Calculated properties

- amorphous Al₂O₃ with 7.2 OH per 100 Å² of surface, Mo(CO)6 adsorbed on a full inhibitor layer of trimethoxy(phenyl)silane (bound by SiPh(OMe)3 + H* → SiC8H11O2* + CH4O; 1.8 per nm²), 1.11 nm² cell: HSE06-D3(BJ)//r2SCAN+rVV10 (remark: not checked against measurements; one patch of a glass that a learned potential made; the slab has a lower form) molecular E_ads, negative for exothermic adsorption -0.62 eV
- Cu(111) (clean surface), reaction [C6H6N]* + Hf(MeCp)2Me(OMe) → Me* + [C6H6N]Hf(MeCp)2(OMe) (Hf(MeCp)2Me(OMe) = methoxo(methyl)bis(methylcyclopentadienyl)hafnium) at a full inhibitor layer of aniline (bound by aniline → C6H6N* + ½ H2; 5.4 per nm²), less one molecule per cell,, 1.48 nm² cell, gas at 10 Pa: transition-state theory on rev-vdW-DF2//r2SCAN+rVV10 (remark: not checked against measurements; a surface atom is drawn up, over an unknown barrier; from a constrained structure, not a true saddle; the separated products may be too high; the top may be a constrained point on the way into the layer; with estimated vibrations) log10 of the net rate per site in s⁻¹ at 150 °C, for this reaction in the absence of competing ones -23.6, log10 of the net rate per site in s⁻¹ at 250 °C, for this reaction in the absence of competing ones -19.7, log10 of the net rate per site in s⁻¹ at 350 °C, for this reaction in the absence of competing ones -17.1
- NH-terminated TiN(111) (a full NH monolayer on the sites of the next N layer), tricarbonyl(2,3-dimethylbutadiene)ruthenium adsorbed, 0.93 nm² cell: r2SCAN+rVV10 (remark: not checked against measurements) molecular E_ads, negative for exothermic adsorption -0.67 eV
- H-passivated Ge(100)-2×1 surface (one H per dimer atom) relative to amorphous SiO₂ with 4.1 OH groups per nm², initial uptake of Mo(CO)6 with no inhibitor, precursor at 10 Pa: transition-state theory on optB88-vdW//r2SCAN+rVV10 (no better than guessing on published processes) (remark: r2SCAN+rVV10 missed its lab check on sticking probabilities; first steps on ideal surfaces, not a film's selectivity; one patch of a glass that a learned potential made; the slab has a lower form; this approach missed its lab check on selectivity) log10 uptake rate ratio (H-terminated Ge/SiO₂) at 150 °C -6.0, log10 uptake rate ratio (H-terminated Ge/SiO₂) at 250 °C -4.6, log10 uptake rate ratio (H-terminated Ge/SiO₂) at 350 °C -3.6
- amorphous HfO₂ with 6.7 OH per 100 Å² of surface, reaction O-[C2H6ClSi]* + Hf(NMe2)4 → O-Hf(NMe2)3* + [C2H6ClSi]NMe2 (Hf(NMe2)4 = tetrakis(dimethylamido)hafnium) at a full inhibitor layer of dichlorodimethylsilane (bound by SiMe2Cl2 + H* → SiC2H6Cl* + HCl; 3.3 per nm²), less one molecule per cell,, 1.19 nm² cell, gas at 10 Pa: transition-state theory on ωB97M-V//r2SCAN+rVV10 (remark: not checked against measurements; an unconfirmed saddle; one patch of a glass that a learned potential made; with estimated vibrations) log10 of the rate constant from the adsorbed state in s⁻¹ at 250 °C -6.7
- 4H-SiC(0001) surface with one OH group bonded to each topmost Si, bis(ethylbenzene)molybdenum adsorbed, 0.98 nm² cell: r2SCAN+rVV10 (remark: an electron probably moves on adsorption; on the hexagonally stacked one of this polytype's two terraces) shortest H–O distance between the molecule and the surface (H in the molecule, O in the surface) 2.29 Å, adsorbate net charge from Bader analysis 0.04 e
- amorphous InGaZnO₄ with 6.9 OH per 100 Å² of surface, reaction Ru(PhEt)(Et-chd) → Ru(PhEt)* + Et-chd (Ru(PhEt)(Et-chd) = (1-ethyl-1,4-cyclohexadiene)(ethylbenzene)ruthenium), 1.16 nm² cell, gas at 10 Pa: transition-state theory on rev-vdW-DF2//r2SCAN+rVV10 (remark: this method missed its lab check on sticking probabilities; a lower path may exist; one patch of a glass that a learned potential made; the saddle may be that of another motion; the slab has a lower form; with estimated vibrations) log10 of the reverse rate constant in s⁻¹ at 250 °C 4.8, log10 of the reactive sticking coefficient at 250 °C -11.3
- Ru(0001) surface covered by disordered RuO₂ with 3.8 OH/nm² (Ru native-oxide model), bis(ethylcyclopentadienyl)ruthenium adsorbed on a full inhibitor layer of acetylacetone (enol) (bound by Hacac + OH* → C5H7O2* + H2O; 2.5 per nm²), less one molecule per cell,, 1.57 nm² cell: rev-vdW-DF2//r2SCAN+rVV10 (remark: not checked against measurements; its electronic state is in doubt; one patch of a glass that a learned potential made) molecular E_ads, negative for exothermic adsorption -1.11 eV
- H-capped germanium (100)-(2×1) surface, one H on each atom of the dimers, reaction Ge-H* + SiCl4 → Ge-Cl* + SiHCl3, 1.28 nm² cell, gas at 10 Pa: transition-state theory on HSE06-D3(BJ)//r2SCAN+rVV10 (remark: r2SCAN+rVV10 missed its lab check on sticking probabilities) log10 of the net rate per site in s⁻¹ at 150 °C, for this reaction in the absence of competing ones -11.6, log10 of the net rate per site in s⁻¹ at 250 °C, for this reaction in the absence of competing ones -9.3, log10 of the net rate per site in s⁻¹ at 350 °C, for this reaction in the absence of competing ones -7.7, log10 of the net rate per site in s⁻¹ at 450 °C, for this reaction in the absence of competing ones -6.6
- Ru(0001) (clean surface), tris(tert-butoxy)(hydroxy)silane adsorbed on a full inhibitor layer of butanethiol (bound by BuSH → C4H9S* + ½ H2; 5.7 per nm²), 1.57 nm² cell: r2SCAN+rVV10 (remark: not checked against measurements) molecular E_ads, negative for exothermic adsorption -0.75 eV
- Si(100)-(2×1), with one NH2 and one H on each dimer, and every NH2 on the same side of the row, reaction Si-H* + Ru(tmm)(CO)3 → Si-Ru(CO)3(tmm·H)* (Ru(tmm)(CO)3 = tricarbonyl(trimethylenemethane)ruthenium), 1.18 nm² cell, gas at 10 Pa: transition-state theory on HSE06-D3(BJ)//r2SCAN+rVV10 (remark: r2SCAN+rVV10 missed its lab check on sticking probabilities; from a constrained structure, not a true saddle; with estimated vibrations) log10 of the rate constant from the adsorbed state in s⁻¹ at 250 °C -4.4
- amorphous Si3N4 with 4.3 NH2 and 4.3 NH per nm², reaction N-H* + Hf(NMe2)4 → N-Hf(NMe2)3* + HNMe2 (Hf(NMe2)4 = tetrakis(dimethylamido)hafnium) at a full inhibitor layer of 1,2-ethanedithiol (bound by ethanedithiol + NH2* → C2H5S2* + NH3; 3.4 per nm²), 1.16 nm² cell: r2SCAN+rVV10 (remark: not checked against measurements; its edge-sharing tetrahedra may be unusually reactive; one patch of a glass that a learned potential made; the reference layer relaxed to a lower form; the slab has a lower form) ΔE, separated reactants → adsorbed products 0.94 eV
- clean NiSi(010) facet (space group No. 62 in the Pnma setting, shortest lattice vector b), reaction MoO2Cl2 → MoOCl2* + O*, 1.13 nm² cell, gas at 10 Pa: transition-state theory on r2SCAN+rVV10 (remark: this method missed its lab check on sticking probabilities; a structure isn't fully relaxed; includes a rearrangement of the surface; other bonds change too; the adsorbed molecule has a nearly broken bond; the slab has a lower form) log10(ν / s⁻¹) of the reaction out of the adsorbed state at 250 °C 12.5, log10 of the rate constant from the adsorbed state in s⁻¹ at 250 °C -2.2
- a-Si₂N₂O surface with 1.7 NH₂ nm⁻², 3.4 OH nm⁻² and 3.4 NH nm⁻², bis(cyclopentadienyl)ruthenium adsorbed, 1.18 nm² cell: HSE06-D3(BJ)//r2SCAN+rVV10 (remark: not checked against measurements; one patch of a glass that a learned potential made; the slab has a lower form) molecular E_ads, negative for exothermic adsorption -0.85 eV
- amorphous Ta₂O₅ with 4.7 OH per 100 Å² of surface, MoCl5 adsorbed on a full inhibitor layer of trimethoxy(propyl)silane (bound by Si(nPr)(OMe)3 + H* → SiC5H13O2* + CH4O; 1.6 per nm²), 1.27 nm² cell: rev-vdW-DF2//r2SCAN+rVV10 (remark: not checked against measurements; one patch of a glass that a learned potential made; the slab has a lower form) molecular E_ads, negative for exothermic adsorption -1.01 eV
- amorphous WO3 with 4.1 OH per nm² (a model of tungsten's native oxide), carrying the product of O-H* + Mo(NMe2)4 → O-Mo(NMe2)3* + HNMe2, reaction Mo(NMe2)3* + H2 → MoH(NMe2)2* + HNMe2, 1.46 nm² cell, gas at 10 Pa: transition-state theory on rev-vdW-DF2//r2SCAN+rVV10 (remark: not checked against measurements; one patch of a glass that a learned potential made; the precursor's own reaction is doubtful) Arrhenius parameter E_a for the rate constant from the adsorbed state at 250 °C 0.91 eV, log10 of the rate constant from the adsorbed state in s⁻¹ at 250 °C 1.1, log10 of the reverse rate constant in s⁻¹ at 250 °C 5.3, E_a,des of the gaseous product at 250 °C (Arrhenius) 1.05 eV, log10 k_des (k_des in s⁻¹) for the gaseous product at 250 °C 7.2, log10 of the reactive sticking coefficient at 250 °C -11.7
- amorphous MoO3 with 4.1 OH per nm² (a model of molybdenum's native oxide), carrying the product of Mo(cht)(CO)3 → Mo(cht)(CO)2* + CO, reaction Mo(cht)(CO)2* + H2 → MoH(cht)(CO)2* + H* (with that H on an atom that held the fragment), 1.46 nm² cell, gas at 10 Pa: transition-state theory on optB88-vdW//r2SCAN+rVV10 (remark: not checked against measurements; a higher saddle may lie on the way; a lower path may exist; a spin crossing wasn't calculated; one patch of a glass that a learned potential made; the adsorbed and transition states count from slightly different forms of the surface; the precursor's own reaction is doubtful; the reference surface relaxed to a lower form; the surface rearranged as it relaxed; with estimated vibrations) log10 of the rate constant from the adsorbed state in s⁻¹ at 250 °C -7.6
- W(110) (clean surface), reaction Hf(NMe2)4 → C8H23HfN4* + H* (by C-H scission; Hf(NMe2)4 = tetrakis(dimethylamido)hafnium) at a full inhibitor layer of phenol (bound by phenol → C6H5O* + ½ H2; 2.7 per nm²), 1.48 nm² cell: rev-vdW-DF2//r2SCAN+rVV10 (remark: not checked against measurements) apparent barrier (transition state vs. separated reactants) 0.02 eV, transition-state energy relative to the adsorbed state 0.88 eV, ΔE_TS, inhibited minus uninhibited surface, each at its best site 3.06 eV
- Mo(110) (clean surface), reaction HfCp2Me2 → C12H15Hf* + H* (by C-H scission; HfCp2Me2 = bis(cyclopentadienyl)dimethylhafnium), 1.12 nm² cell: rev-vdW-DF2//r2SCAN+rVV10 (remark: r2SCAN+rVV10 missed its lab check on barriers; a lower path may exist; other bonds change too; the saddle may be that of another motion) apparent barrier (transition state vs. separated reactants) -0.87 eV
- bare TaN(100) (cubic, distorted), reaction [C2H5O]* + Hf(NMe2)4 → NMe2* + [C2H5O]Hf(NMe2)3 (Hf(NMe2)4 = tetrakis(dimethylamido)hafnium) at a full inhibitor layer of ethanol (bound by EtOH → C2H5O* + ½ H2; 7.8 per nm²), less one molecule per cell,, 1.54 nm² cell: rev-vdW-DF2//r2SCAN+rVV10 (remark: not checked against measurements; a structure isn't fully relaxed; from a constrained structure, not a true saddle; its electronic state is in doubt; the ideal slab's distortion is peculiar to this cell) apparent barrier (transition state vs. separated reactants) 4.55 eV, transition-state energy relative to the adsorbed state 5.13 eV
- amorphous SiO₂ with 4.1 OH per 100 Å² of surface, reaction Ru(tmm)(CO)3 → Ru(tmm)(CO)2* + CO (Ru(tmm)(CO)3 = tricarbonyl(trimethylenemethane)ruthenium) at a full inhibitor layer of phenol (bound by phenol + OH* → C6H5O* + H2O; 4.1 per nm²), less one molecule per cell,, 1.45 nm² cell: rev-vdW-DF2//r2SCAN+rVV10 (remark: not checked against measurements; from a constrained structure, not a true saddle; one patch of a glass that a learned potential made; the constraint may raise the top; the slab has a lower form) apparent barrier (transition state vs. separated reactants) 2.41 eV, transition-state energy relative to the adsorbed state 2.96 eV, ΔE_TS, inhibited minus uninhibited surface, each at its best site 1.33 eV
- wurtzite CoO(0001) with 5.7 bridging OH per nm² (a model of cobalt's native oxide), carrying the product of Mo(CO)6 → Mo(CO)5* + CO, H2 adsorbed, 1.40 nm² cell: r2SCAN+rVV10 change in the cell's dipole moment on adsorption (positive if its positive end points outward) -0.01 e Å, zero-point energy correction to the adsorption energy 0.06 eV, ΔS_ads (harmonic, 250 °C, 1 bar) -79 J/(mol K)
- clean CoSi₂(111) terminated by a Si-Co-Si trilayer, reaction C4H9S* → C4H9* + S* at a full inhibitor layer of butanethiol (bound by BuSH → C4H9S* + H*; 3.6 per nm²), 1.10 nm² cell: rev-vdW-DF2//r2SCAN+rVV10 (remark: r2SCAN+rVV10 missed its lab check on layers' densities and losses; the products may lie far above their lowest places) energy of reaction to the adsorbed products -0.73 eV
- Ir(111) (clean surface), MoF6 adsorbed, 1.02 nm² cell: transition-state theory on r2SCAN+rVV10 (remark: the adsorbed molecule has a nearly broken bond) k_B T² d ln k_des/dT for molecular desorption at 250 °C 0.91 eV, log10(ν_des / s⁻¹) for desorption of the intact molecule at 250 °C 17.0, log10[k_des,mol (s⁻¹)] at 150 °C 6.2, log10[k_des,mol (s⁻¹)] at 250 °C 8.3, log10[k_des,mol (s⁻¹)] at 350 °C 9.6, log10[k_des,mol (s⁻¹)] at 450 °C 10.6